First-principles data

F-transfer step from adsorbed CF3C(O)CHC(CF)O to the Ru(0001) surface, CF3C(O)CHC(CF)O* → CC(O)CHC(CF3)O* + F* / RPBE//rev-vdW-DF2 / activation barrier from the adsorbed reactant: 0.52 eV
(0001)-oriented 4H-SiC with a single OH attached to every outermost silicon atom, N atom (in C8H25HfN4; bonded to 2 C and Hf) of reacted Hf(NMe2)4 (turned into C8H25HfN4 (with H from the slab, on O)), coverage 1.02 per nm² / r2SCAN ΔSCF on r2SCAN+rVV10 geometries (remark: not checked against measurements; an idealized termination; other products may be lower) / core-level N 1s binding-energy shift (relative to N bonded to 2 C and Hf in gaseous Hf(NMe2)4): -0.67 eV / initial-state part of the N 1s shift (relative to N bonded to 2 C and Hf in gaseous Hf(NMe2)4): 0.29 eV / final-state (screening) part of the N 1s shift (relative to N bonded to 2 C and Hf in gaseous Hf(NMe2)4): -0.96 eV